crystal	space group	system	method	remark	result
adsorbate-free Ru(0001)	-	band of the in-plane vibration of H bonded to three Ru (2 modes per cell) at the reacting site before the step F* + H* → HF (earlier: HF dissociates at a bond to H), cell covering 1.0 square nanometres	rev-vdW-DF2	such values missed their lab check in r2SCAN+rVV10	ω_harm (intensity-weighted mean) 768 1/cm
elemental silicon	-	Pt_{Si}-B_{Si} complex, charge +1, C3v symmetry, local vibrational mode: the only one, 2-fold degenerate	r2SCAN	-	ω_harm 599 1/cm; ω_harm (64-site cell, 1 k-point) 600 1/cm; ω_harm (defect B: ¹¹B → ¹⁰B) 622 1/cm
Ge(100)-(2×1) with coadsorbed OH and H (one pair per dimer, all OH along one edge of the dimer row)	-	band of the C-H stretch of CH2 bonded to C and N (the higher in wavenumber of 2 such; one mode per cell) at the reacting site after the step O-H* + Hf(NEtMe)4 → O-Hf(NEtMe)3* + HNEtMe, cell covering 1.3 square nanometres	rev-vdW-DF2	the product may have lower forms	harmonic vibrational wavenumber ν̃ 2941 1/cm
α-quartz SiO2	P3221	C on Si's site, charge 0, C2 symmetry, local vibrational mode: the 2nd highest of 6, in a phonon gap	r2SCAN	its lab check passed, but had no case like this	ω_harm 1008 1/cm; harmonic frequency with ¹³C substituted for ¹²C at the defect C atom 996 1/cm
4H-SiC	P63mc	F on C's site next to Ga on Si's site, 4H polytype, charge 0, Cs symmetry, local vibrational mode: the only one, mainly a stretch of Si-F, in a phonon gap	RPBE at r2SCAN's lattice	its lab check passed, but had no case like this	ω_harm 665 1/cm
amorphous Si3N4 with 4.3 F and 4.3 NH per nm²	-	band of the N-H stretch of weakly hydrogen-bonded NH bonded to two Si (one mode per cell), cell covering 1.2 square nanometres	PBEsol	such values missed their lab check in r2SCAN+rVV10; one small patch, and a learned potential made the glass	harmonic vibrational wavenumber ν̃ 3455 1/cm
gaseous SbH3⁻	-	doublet, anion of: antimony trihydride	ωB97X-D3(BJ)	the ion is at best metastable	harmonic vibrational wavenumber (mode 1 of 6, in increasing order) 497 1/cm; harmonic vibrational wavenumber (mode 2 of 6, in increasing order) 721 1/cm; harmonic vibrational wavenumber (mode 3 of 6, in increasing order) 795 1/cm; harmonic vibrational wavenumber (mode 4 of 6, in increasing order) 1020 1/cm; harmonic vibrational wavenumber (mode 5 of 6, in increasing order) 1313 1/cm; harmonic vibrational wavenumber (mode 6 of 6, in increasing order) 1893 1/cm
alpha-Al2O3	R-3c	C on Al's site next to Si on Al's site, charge +2, C3 symmetry, local vibrational mode: the highest of 2, 2-fold degenerate	RPBE at r2SCAN's lattice	its lab check passed, but had no case like this	ω_harm (80-site cell, 1 k-point) 1370 1/cm
AlN(10-10) fully covered with Al–NH2 and N–H groups (one adsorbate per top-layer Al or N)	-	band of the rock of CH3 bonded to C (mixed with the C-C stretch of CH3 bonded to C; N-C stretch of CH2 bonded to C and N; the 2nd highest in wavenumber of 3 such; 3 modes per cell) at the reacting site after the step N-H* + Hf(NEtMe)4 → N-Hf(NEtMe)3* + HNEtMe, cell covering 0.9 square nanometres	PBEsol	the product may have lower forms	ω_harm (intensity-weighted mean) 868 1/cm
hydroxylated m-HfO2(001) with 7.6 bridging OH/nm²	-	band of the Hf-Cl stretch of Cl bonded to two Hf (mixed with the skeletal bend at Hf bonded to Cl and six O; one mode per cell) at the reacting site after the step O-H* + HfCl4 → O-HfCl3* + HCl, cell covering 1.1 square nanometres	PBEsol	such values missed their lab check in r2SCAN+rVV10; the product may have lower forms; less sure, as it couples to atoms that were held	harmonic vibrational wavenumber ν̃ 311 1/cm